Calculated properties

At the DFT-PBEsol level, the band of the umbrella of CH3 bonded to Si (the lower in wavenumber of 2 such; one mode per cell) at the reacting site after the step O-H* + HfCl4 → O-HfCl3* + HCl on (101) surface of low cristobalite (SiO2) carrying 2.4 Me3SiO and 2.4 OH groups per nm² (1.6 nm² cell) (remark: not checked against measurements; one of several forms of this termination; the product may have lower forms; rough, from few k-points) shows an IR intensity per cell summed over both in-plane directions of 59 km/mol.
According to rev-vdW-DF2, the band of the bend of CH bonded to two C (the 5th highest in wavenumber of 7 such; 2 modes per cell) at the reacting site after the step Si-H* + CoCp2 → Si-C5H5* + CoH(C5H5) on Si(100)-(2×1):H with one H bonded to each Si of every dimer (1.2 nm² cell) (remark: not checked against measurements; the product may have lower forms) has an infrared intensity per cell for polarization perpendicular to the surface of 4.2 km/mol.